DFT results

Compound  Case  Method  Result
t-phase ZrO2 (P42/nmc) with 6.25% Ca (cation-site basis) and 3.12% compensating O vacancies (O-site basis)  σ = 0, single SQS configuration, Zr30Ca2O62  r²SCAN+rVV10  density 5.857 g/cm³
solid Rh(hfac)3  hypothetical molecular crystal isostructural with its chromium counterpart, space group P21/c, 4 formula units per primitive cell  rev-vdW-DF2  density 2.226 g/cm³; lattice constant along the unique axis 13.015 Å